Calculations on an Ir<sub>2</sub>CoZn(11-20) slab (No. 160) (film thickness 8.1 Å) with DFT-HSE06 yield a density of states within about 0.2 eV of the Fermi energy of 0.330 states/eV per atom, a spin polarisation near the Fermi level of -13.14 % and a maximum local spin moment of 2.363 μ_B.
With DFT-PBEsol, we obtain for Sc2Ge (P4/nmm) a density of states within about 0.2 eV of the Fermi energy of 0.804 states/eV per atom, a Hill shear modulus of 53.93 GPa, a Young's modulus (Voigt–Reuss–Hill average) of 133.1 GPa, a single-crystal elastic constant C11 of 123.8 GPa, a single-crystal elastic constant C12 of 60.64 GPa and a single-crystal elastic constant C13 of 45.78 GPa.
With DFT-r2SCAN, we obtain for the (100) surface of SrGaBi (Pnma) (12.5 Å film) a density of states within about 0.2 eV of the Fermi energy of 0.308 states/eV per atom.
With DFT-r2SCAN, we obtain for In2Te (Cmcm) a density of states within about 0.2 eV of the Fermi energy of 0.350 states/eV per atom.
With DFT-HSE06, we obtain for MgScZr2 (Pmm2) a density of states within about 0.2 eV of the Fermi energy of 0.593 states/eV per atom and an average band velocity magnitude at E<sub>F</sub> of 3.216 10⁵ m/s.
Calculations on a La<sub>3</sub>Pt<sub>2</sub>NiIn<sub>3</sub>(10-10) slab (No. 189) (film thickness 6.6 Å) with DFT-HSE06 yield a density of states within about 0.2 eV of the Fermi energy of 0.519 states/eV per atom.
With SCAN+rVV10, we obtain for a MgNiP(100) slab (No. 129) (film thickness 9.4 Å) a density of states within about 0.2 eV of the Fermi energy of 0.578 states/eV per atom.
Calculations on a slab model of the (110) surface of Ta<sub>3</sub>Cr (roughly 9 angstroms thick) with DFT-HSE06 yield a density of states within about 0.2 eV of the Fermi energy of 0.654 states/eV per atom.